Calculated properties

When Al(C2H5)2I on Al-terminated Al3Ta(110) is calculated with detailed balance with unit sticking on r2SCAN+rVV10//rev-vdW-DF2 (remark: the same calculation in rev-vdW-DF2 missed its lab check on binding energies; some starts fell apart, so it may be short-lived), the log10(k_des/s⁻¹) at 200 °C is -1.6, the log10(k_des/s⁻¹) at 300 °C is 1.8 and the log10(k_des/s⁻¹) at 400 °C is 4.2.
When Si3H8 adsorbed on Si-terminated C54-TiSi2(111) precovered with 10.3 Cl per nm² (1.36 nm² cell) is calculated with RPBE//rev-vdW-DF2 (remark: the same calculation in rev-vdW-DF2 missed its lab check on clean surfaces; the surface itself rearranges; the layer rearranges into a lower form than its reference; an adsorbed state may be short-lived; it may split as it lands; the layer has a lower arrangement that the search missed; may include a further rebuilding of the surface), the energy of adsorption (negative = exothermic) is 0.19 eV.
When the gas-phase dissociative electron attachment e⁻ + BMe2(OEt) → BMe2 + OEt⁻ is calculated with PBE0-D3(BJ)//ωB97X-D3(BJ) (remark: not checked against measurements), the thermochemical reaction threshold ΔE(0 K) is 4.10 eV.
We ran r2SCAN+rVV10 on the band of the torsion of OH bonded to Si (one mode per cell) at the reacting site after the step O-HfCl3* + N2H4 → O-HfCl2(NHNH2)* + HCl (earlier: HfCl4 binds at O-H and loses Cl as HCl) on alpha-cristobalite SiO2 (101) surface carrying 4.9 × 10¹⁴ single silanols/cm² (1.6 nm² per periodic cell) (remark: such values missed their lab check in r2SCAN+rVV10; the product may have lower forms) and found that its wave number (harmonic) is 775 cm-1 and its harmonic frequency of the deuterated isotopologue (D replacing H) is 563 cm-1.
We ran TASK on r2SCAN geometries on As-site-doped InAs (F-43m) with 6.6×10²⁰ C atoms per cm³ (3.7% of that sublattice) (ordered neutral dopants, r2SCAN+rVV10 lattice parameters of the pristine host, spin-orbit coupling neglected) (remark: the same calculation in HSE06 missed its lab check) and found that its calculated E_g(charged) − E_g(neutral) for the undoped host with as many holes in jellium is 0.014 eV, its upward shift of the absorption onset energy (pristine host, same hole density, uniform neutralising background) is 0.416 eV, its hole optical mass in the jellium-doped pure host at equal carrier density is 0.467 m₀ and its bare plasma energy of the undoped host with the same number of holes in jellium is 1.39 eV.
We ran HSE06-D3//r2SCAN+rVV10 on CHF3 adsorbed on a free monolayer of h-BN (coverage 0.74 per nm², intact) (remark: not checked against measurements) and found that its adsorption energy, defined as E(adsorbate/surface) − E(surface) − E(free adsorbate) is -0.16 eV.
When an unsupported 8-cation-layer (011) slab cleaved from ferroelectric o-HfO2 (Pca21) (P ∥ c, 5 H2O(ads) per face, 37 Å² cell) is calculated with r2SCAN+rVV10 (remark: not checked against measurements), the relative polar displacement (film center/bulk, along P_bulk) is 67 %, the magnitude of the in-plane cation–anion polar displacement at the film center is 0.202 Å and the polar displacement Δz (cation minus anion) in the central layers of the slab, toward the positive surface is 0.072 Å.
When a C atom (bonded to 2 H, C and S) of intact adsorbed HexSH on bare TiN(100) surface (coverage 0.86 × 10¹⁴ cm⁻²) is calculated with PBEsol ΔSCF on r2SCAN+rVV10 geometries (remark: its lab check passed, but had no case like this; the hole is probably overscreened in this small cell), the C 1s BE (vs. E_F, one-point calibration to experiment) is 286.41 eV.